DFT results

formula; symmetry; theory; formation energy referenced to the P42/mnm phases of HgS and CdS [meV atom⁻¹]
CdHgS2; Cmmm; PBEsol; 5.294